Computed values

Calculations on Cd6S5Se (space group P3m1) with TASK yield a me* of 0.20 m_0.
With PBEsol, we obtain for Li2Ag3F6 (space group C2/m) (remark: doubtful: the average over energy may be far from the value at the Fermi level itself, and can even change the other way) a DOS within ~0.4 eV of EF of 0.455 states/eV per atom.
Calculations on PbTi2SnS6 (space group P4/mmm) with PBEsol yield an enthalpy of formation of -0.77 eV per atom.
Calculations on BiAsO4 (space group I-4) with PBE+D3 yield a me* of 1.33 m_0.